Calculated properties

Q: What does DD-r2SCAN give for the H-N pair (H$_\text{i}$–N$_\text{O}$) in monoclinic HfO$_{2}$ (P2$_{1}$/c) (on the O site with 3 Hf neighbours at a mean 2.08 Å, net spin 1 μB at charge +3 and 0 μB at charge +2, in a metastable form at charge +3) (remark: it has rearranged away from the named sites; one charge is never the lowest (negative U); the pair isn't bound at some charges; such values missed their lab check)?
A: The reorganisation energy λ for q = +3, starting at the q = +2 equilibrium geometry is 1.27 eV, the Huang–Rhys S of the final charge state +3 after a vertical transition at the geometry of charge state +2 is 30, the effective vibrational energy ħΩ of the charge +3 state along the +3/+2 configuration coordinate is 37 meV, the reorganisation energy λ for q = +2, starting at the q = +3 equilibrium geometry is 1.53 eV, the Huang–Rhys S of the final charge state +2 after a vertical transition at the geometry of charge state +3 is 36 and the effective vibrational energy ħΩ of the charge +2 state along the +3/+2 configuration coordinate is 38 meV.